Simulation summary

With r2SCAN, we obtain for the (0 0 1) surface plane of ZrMnSi₂ [Immm, #71] (2 Zr termination above ZrSi₂) a work function of 3.21 eV.